According to r2SCAN with HSE06 band edges, an Au interstitial (Auᵢ) in ceria (cerium dioxide) [Fm-3m] (remark: a lower state may be missing) has a zero phonon line (electron capture at charge +3) of 1.94 eV.
According to r2SCAN on HSE06 geometries, a Mg–P defect pair (MgSi–PSi) in 4H-silicon carbide [P6₃mc] (4H polytype, charge 0, spin 1/2, on the quasi-cubic site of Si and the quasi-cubic site of Si, about C1 symmetry, nucleus: C with 4 Si at 1.88 to 1.90 Å, 2.88 Å from the atom with the most spin) (remark: in a test radical the isotropic part was over 25% off the all-electron value) has an isotropic ¹³C hyperfine coupling a of 18.5 MHz and an axial ¹³C hyperfine coupling b (A∥ = a + 2b) of 6.34 MHz.
According to r2SCAN+rVV10, the etch step (*N)2(*NH)Si(NH2) + HF(g) + H2O(g) → (*N)(*NH)SiF(NH2) + *NH + H2O(g) (HF breaking the Si-N back bond (to *N), with H2O as the proton's relay) on amorphous Si₃N₄ slab bearing 4.3 NH₂ and 4.3 NH per square nanometer of surface (at the Si that starts bonded to N at 1.71, N at 1.71, N at 1.81 and N at 1.85 Å, whose 1.81 Å bond breaks, 1.16 nm² cell) (remark: its edge-sharing tetrahedra may be unusually reactive; one patch of a glass that a learned potential made; one site of one small amorphous model; the surface is metastable, as it has a lower form) has a highest occupied level of the slab (after the step, with any gaseous product gone, relative to vacuum) of -4.67 eV, a lowest unoccupied level of the slab (after the step, with any gaseous product gone, relative to vacuum) of -0.93 eV and a change in the cell's outward dipole (after the step, with any gaseous product gone, from the surface before the step) of -0.03 e Å.
According to B3LYP-D4/C-PCM with no outer waters, aqueous-phase [MoO₂(C₆H₄O₂)(C₆H₅O₂)(H₂O)]− (distorted octahedral, singlet, ligand bound by 3 phenolic O, protonated at phenolic O; ligand, in any protonation state: catecholate) has a O-H bond length of the most positive H of 0.970 Å, a zero-point energy of 569.7 kJ/mol and a coordination number of Mo of 6.
According to ωB97M-V/C-PCM//B3LYP-D4, Si-C bond cleavage of the SiF₃-CF₃ cluster by F⁻ in aqueous solution (pristine or plasma-exposed low-k film model) (3 further explicit waters, etchant at 1 mol/L, associative path) (remark: this method missed its lab check) has a Gibbs energy of the first intermediate relative to the separated reactants (adduct, 25 °C) of -87.4 kJ/mol, a Gibbs energy of the second transition state relative to the separated reactants (Si-O forms, 25 °C) of -77.5 kJ/mol, a Gibbs energy of the second intermediate relative to the separated reactants (adduct, 25 °C) of -103.9 kJ/mol, a Gibbs energy of the third transition state relative to the separated reactants (Si-C breaks and H transfer, 25 °C) of 10.4 kJ/mol and a Gibbs energy of the product complex relative to the separated reactants (25 °C) of -184.1 kJ/mol.
At the RPBE//rev-vdW-DF2 level, the reaction Ir(MeCp)* + O* → Ir(cyclo[C(CH2)CHCHCHCH])* + OH* on Ir(100) shows an activation barrier from the separately adsorbed reactants of 1.14 eV.
At the LAK on r2SCAN geometries level, an O atom (bonded to 3 Ga at 1.80 to 2.07 Å) in Ga-Zn-O in the amorphous phase (Ga:Zn at. ratio 2:1) (defect-free, quenched sample 5) (remark: such values missed their lab check; a learned potential made the glass; the sign means little, as η is near 1) shows a quadrupole coupling C_Q of ¹⁷O of 5.47 MHz.
At the ωB97X-D3(BJ) level, the gas-phase protonolysis TS for WH₃F₃ + H₂ → WH₄F₂ + HF (singlet path) shows a magnitude of the imaginary frequency of 622 cm-1, a W-H distance (additional bond between the two reactants) of 2.10 Å, a W-H Mayer bond order (additional bond between the two reactants) of 0.14 and a total Hirshfeld charge on the first reactant's atoms of -0.02 e.
According to rev-vdW-DF2, the reaction MoO2I2* → MoO2I* + I* on Mo(321) precovered with 5.4 I per nm² (1.11 nm² cell) (remark: the saddle has no imaginary mode on a rigid slab; the layer rearranges into a higher form than its reference, and a lower one may exist) has a Mo-I distance in the transition state (breaking bond) of 3.86 Å, a net Bader charge on the adsorbate in the transition state of -2.19 e and a zero-point correction to the forward barrier of -0.02 eV.
According to DD-PBE0 on HSE06 geometries, a Sn–vacancy defect pair (SnGa–VGa) in beta-gallium(III) oxide [C2/m] (charge -1, spin 1/2, on the Ga site with 4 O at a mean 1.84 Å and the Ga site with 4 O at a mean 1.84 Å, about Cs symmetry, nucleus: Ga with 4 O at 1.83 to 1.86 Å, 4.28 Å from the atom with the most spin) (remark: this charge is never the stable one) has a quadrupole coupling eQVzz/h of ⁶⁹Ga of 15.5 MHz and a net spin on the atom (in its Voronoi cell) of 0.000 electrons.
According to RPBE on r2SCAN+rVV10 geometries, a ferroelectric o-phase (Pca21) Hf₀.₅Zr₀.₅O₂ (001) layer between two grounded Ti-terminated TiN (111) contacts (8 cation planes thick, ordered alloy, rock-salt TiN strained to fit the film, abrupt single-domain model, polarization counted from cubic fluorite, with Ta in place of all the outermost cations and 1/2 O added for each outermost cation at its top interface) (remark: not checked against measurements; such voltages were far off in lab checks, mostly with the wrong sign) has a built-in voltage (top electron barrier minus bottom, at zero displacement field) of 0.58 V.
At the LDA on r2SCAN+rVV10 geometries level, a zero-bias MIM junction of FE Hf₀.₅Zr₀.₅O₂(001) (Pca2_1) with Mo(110) on both sides (8 cation planes thick, ordered alloy, bcc Mo strained to fit the film, abrupt single-domain model, polarization counted from cubic fluorite, with Zn in place of all the outermost cations and 1 O removed for each outermost cation at its top interface, polarized away from the top interface) (remark: the same calculation in HSE06 missed its lab check) shows an electron barrier (interface that the polarization points away from) of 2.07 eV, an electron barrier (interface that the polarization points toward) of 1.08 eV, a hole barrier (interface that the polarization points away from) of 1.94 eV and a hole barrier (interface that the polarization points toward) of 2.93 eV.